When a complex of a Mg-on-Si substitution and a N-on-O substitution (Mg_Si–N_O) in low quartz (SiO2) (charge +1, spin 1, about C1 symmetry, nucleus: O with 2 Si at 1.60 to 1.64 Å, 2.82 Å from the atom with the most spin) is calculated with hybrid DFT (HSE06), the ¹⁷O A_iso is -3.74 MHz, the ¹⁷O anisotropic HFCC A_aniso (A∥ = A_iso + 2A_aniso) is -0.81 MHz, the C_Q(¹⁷O) is -6.19 MHz, the electric field gradient asymmetry parameter is 0.23, the net spin within the atom's Voronoi cell is 0.009 electrons and the l = 0 projected spin population in the atom's PAW sphere is 0.001 electrons.

When the reaction O-H* + Hf(NEtMe)4 → O-Hf(NEtMe)3* + HNEtMe (Hf(NEtMe)4 = tetrakis(ethylmethylamido)hafnium) at a full inhibitor layer of (dimethylamino)trimethylsilane (bound by SiMe3(NMe2) + H* → SiC3H9* + C2H7N; 2.5 per nm²), less one molecule per cell, on amorphous HfO2 with 6.7 OH per nm² (1.19 nm² cell, gas at 10 Pa) is calculated with transition-state theory on ωB97M-V//r2SCAN+rVV10 (remark: not checked against measurements; crowded by its periodic images; one patch of a glass that a learned potential made; the top may be a constrained point on the way into the layer; with estimated vibrations), the Arrhenius activation energy referenced to the adsorbed state at 250 °C is 0.45 eV and the log10 of the forward rate constant from the adsorbed state (s⁻¹) at 250 °C is 3.7.

When the reaction OH* + PhPO3H2 → C6H6O3P* + H2O (PhPO3H2 = phenylphosphonic acid) on amorphous Al2O3 with 7.2 OH per nm² (1.11 nm² cell) is calculated with HSE06-D3(BJ)//r2SCAN+rVV10 (remark: r2SCAN+rVV10 missed its lab check on barriers; one patch of a glass that a learned potential made; the slab has a lower form), the transition-state energy relative to the separated reactants is -2.07 eV.

We ran r2SCAN with spin–orbit coupling + a Boltzmann size-effect model on Heusler Cu2ZrAl (averaged over orientations, single crystal with fully diffuse surfaces) (remark: not checked against measurements; its bulk resistivity comes from a calculation that missed its lab check) and found that its 295 K resistivity of a 5 nm-thick film is 29.0 uOhm cm, its 295 K resistivity of a 10 nm-thick film is 22.8 uOhm cm, its 295 K resistivity of a 20 nm-thick film is 19.7 uOhm cm and its 295 K resistivity of a 50 nm-thick film is 18.0 uOhm cm.

We ran RPBE//rev-vdW-DF2 on the reaction Al(Me-amd)(CH3)2* → Al(Me-amd)(CH3)* + CH3* on Co(0001) (Me-amd: N,N'-dimethylacetamidinate) (remark: this method puts whole depositions too far uphill) and found that its energy of reaction with all species adsorbed separately is -0.37 eV.

We ran r2SCAN-D4//PBE0-D3(BJ) on the gas-phase reaction VOF3 → VOF2 + F and found that its bond strength as the dissociation enthalpy at T = 298 K is 521.3 kJ mol⁻¹.

We ran rev-vdW-DF2 on CHCC* on Ru(10-15) and found that its total net Bader charge summed over the adsorbate atoms is -0.86 e, its ΔΦ upon adsorption (1 adsorbate per 1.35 nm²) is -0.12 eV and its highest adsorbate normal-mode frequency (harmonic approximation) is 3091 cm^-1.

We ran rev-vdW-DF2//r2SCAN+rVV10 on PCl3 adsorbed on Si(100)-(2×1), with one H on each dimer atom (coverage 0.85 per nm², reacted: split into PCl2 (on Si) and Cl (on Si), 1 P-Cl bond opened) (remark: not checked against measurements; other products may be lower) and found that its reactive chemisorption energy, gas-phase reference (negative = exothermic) is -0.94 eV.

We ran r2SCAN+rVV10 on the reaction C-H* + SiMe3(NMe2) → C-SiMe3* + HNMe2 (ligand exchange on a hydrogen-ended surface) on diamond(111), with one H on each top C atom (0.88 nm² cell) (remark: not checked against measurements; a structure isn't fully relaxed) and found that its activation barrier relative to the adsorbed state is 4.03 eV, its transition-state energy relative to the separated reactants is 3.54 eV, its reverse barrier from the adsorbed products is 2.44 eV and its effective energy barrier including the desorption step (largest climb from any state to any later state) is 4.03 eV.

We ran DFT (PBEsol) on wurtzite GaN alloyed with Sb at 25% of the cation sites (stress-free, one quasi-random Ga36Sb12N48 cell) (remark: not checked against measurements; the gap is narrow, which makes responses unsure) and found that its low-frequency dielectric constant for E ⊥ c, clamped cell is 23.80 and its ε_zz (static, z ∥ c) at constant strain is 21.13.

When diffusion of interstitial B in Cu [#225] is calculated with r2SCAN+rVV10 + harmonic transition-state theory on rescaled r2SCAN geometries and vibrations (remark: the same calculation in r2SCAN missed its lab check on diffusivities; most of the impurity would be trapped at vacancies, so a measured diffusivity would be lower), the log10 of the diffusion coefficient in m²/s at 100 °C is -18.8, the log10 of the diffusion coefficient in m²/s at 400 °C is -13.0, the log10 of the diffusion coefficient in m²/s at 800 °C is -10.2, the Arrhenius activation energy E_a of diffusion at 400 °C is 0.98 eV and the base-10 logarithm of the Arrhenius prefactor for diffusion in m²/s at 400 °C is -5.6.

When the gas-phase dissociative ionization e⁻ + BHMeCl → BHMe⁺ + Cl + 2 e⁻ is calculated with ωB97M-V//ωB97X-D3(BJ) (remark: not checked against measurements), the thermodynamic energy threshold E_thr at 0 K is 12.26 eV.

We ran LAK on r2SCAN geometries on a Zn atom (bonded to 4 O; 3.73 Å from the defect) at an O vacancy holding two H (charge 0; as two H on metals; the missing O was bonded to 2 Ga and 1 Zn; nearest metals Zn at 1.8 Å, Ga at 2.0 Å, Ga at 2.2 Å, In at 3.6 Å and Zn at 3.7 Å) in amorphous InGaZnO4 (cooled at 270 K/ps) (remark: such values missed their lab check; a learned potential made the glass; includes a lasting rearrangement of the glass) and found that its ⁶⁷Zn NQCC (C_Q) is 28.8 MHz.

When Ga/1H-MoSe2 free-standing monolayer with a four-Se vacancy cluster made of two adjacent empty columns (one Ga atom) is calculated with HSE06+rVV10 on r2SCAN+rVV10 geometries (remark: not checked against measurements; leaving the opening costs more), the through-sheet diffusion barrier from where the atom lands is 0.08 eV.

When AlBrCl3* -> AlBrCl2* + Cl* on γ-TiAl(110) with Al termination is calculated with harmonic transition-state theory on rev-vdW-DF2 (remark: this method missed its lab check on barriers; DFT didn't follow the whole path), the log10(k_f/s⁻¹) at 200 °C is 2.5, the log10(k_f/s⁻¹) at 300 °C is 4.3, the log10(k_f/s⁻¹) at 400 °C is 5.6 and the lg(k_rev/s⁻¹) at 300 °C, site-normalised, unit coverages is 1.5.

We ran r2SCAN ΔSCF on a complex of a Ge-on-In substitution and a N-on-O substitution (Ge_In–N_O) in bixbyite In2O3 (charge 0, on the In site with 6 O at 2.18 Å, atom: In with 1 N at 2.15 Å and 5 O at 2.15 to 2.26 Å, 2.1 Å from the defect) (remark: such values missed their lab check, which had only other elements) and found that its In 3d core-level shift relative to the same site in the perfect crystal is -0.27 eV, its In 3d binding energy minus its site-averaged value in the defect-free lattice is -0.26 eV, its initial-state component of the indium 3d XPS chemical shift, referenced to the same crystallographic site in the defect-free host is -0.16 eV and its ΔE_B(In 3d) due to final-state effects (vs. the same site in the pristine host) is -0.11 eV.

When a Ta interstitial defect (Ta_i) in rhombohedral AlF3 is calculated with DFT (r2SCAN), the d_min(Ta–F), q = -2 is 2.08 Å.

When the reaction SiH4* → SiH3* + H* on Mo(110) precovered with 2.9 (CH3)3CN per nm² (1.75 nm² cell) is calculated with harmonic transition-state theory on r2SCAN+rVV10//rev-vdW-DF2 (remark: the same calculation in rev-vdW-DF2 missed its lab check on clean surfaces' barriers; it may split as it lands), the log10(k_f/s⁻¹) at 200 °C is 11.3, the log10(k_f/s⁻¹) at 300 °C is 11.6 and the log10(k_f/s⁻¹) at 400 °C is 11.8.

When the step along [011] on the Al-ended (100) surface of RuAl [Pm-3m] (unreconstructed, one layer high, from the vicinal (5 -1 1) surface with terraces 10.5 Å wide, lowest-energy edge termination in PBEsol at midway chemical potentials, whose least coordinated atom is Al with 6 neighbours, stoichiometric) is calculated with DFT (PBEsol), the decrease in step formation energy per step period upon structural relaxation is -152 meV, the total coordination deficit per step period relative to the terraces (r_cut = 3.09 Å) is 6, the translational period parallel to the ledge is 4.21 Å and the height difference between adjacent terraces is 2.98 Å.

We ran DFT (r2SCAN) on Ag impurity at the Sigma 11 (113) symmetric tilt boundary about [1-10] in fcc Rh (one solute atom per 0.84 nm²) (remark: not checked against measurements) and found that its ΔE_seg,FS from substitutional bulk Rh, minimum-energy site on either fracture surface, negative if bound is -1.43 eV.

We ran transition-state theory on r2SCAN+rVV10 on HfCl4 adsorbed on TiN(111) slab with NH groups filling all the positions that would continue the N sublattice (0.93 nm² cell) (remark: not checked against measurements) and found that its Arrhenius activation energy of molecular desorption at 250 °C is 1.47 eV, its log10 of the frequency factor for molecular desorption in s⁻¹ at 250 °C is 17.7, its log10 of the molecular desorption rate constant in s⁻¹ at 150 °C is 0.2, its log10 of the molecular desorption rate constant in s⁻¹ at 250 °C is 3.6, its log10 of the molecular desorption rate constant in s⁻¹ at 350 °C is 5.9 and its log10 of the molecular desorption rate constant in s⁻¹ at 450 °C is 7.5.

When tetragonal (P42/nmc) Hf0.5Zr0.5O2 doped with 6.25 at.% Ge (cation basis) (clamped to the polar phase's (111) plane at +2% biaxial strain, in its own lowest orientation, one quasi-random Hf15Zr15Ge2O64 cell) is calculated with DFT (r2SCAN) (remark: not checked against measurements; the tetragonal cell is distorted, and is tetragonal only on average), the average ion-clamped dielectric constant ε_∞ is 4.79.

When dissociative electron attachment to gas-phase CFClBrI yielding Br⁻ and CFClI is calculated with PBE0-D3(BJ)//ωB97X-D3(BJ) (remark: not checked against measurements), the thermodynamic energy threshold E_thr at 0 K is -0.87 eV.

We ran transition-state theory on optB88-vdW//r2SCAN+rVV10 (no better than guessing on published processes) on the initial uptake of SiH3(NSi2H6) with no inhibitor on adsorbate-free Cu(111) against model SiOCH (methylated a-SiO2, 2.8 Si-bound CH3 and 1.4 OH per square nanometre) (precursor at 10 Pa) (remark: r2SCAN+rVV10 missed its lab check on sticking probabilities; first steps on ideal surfaces, not a film's selectivity; one patch of a glass that a learned potential made; the slab may have a lower form; this approach missed its lab check on selectivity; uptake on Cu(111) may be too high) and found that its lg of the substrate-to-substrate uptake rate ratio, Cu(111) divided by SiOCH, T = 150 °C is 6.0, its lg of the substrate-to-substrate uptake rate ratio, Cu(111) divided by SiOCH, T = 250 °C is 4.7 and its lg of the substrate-to-substrate uptake rate ratio, Cu(111) divided by SiOCH, T = 350 °C is 3.8.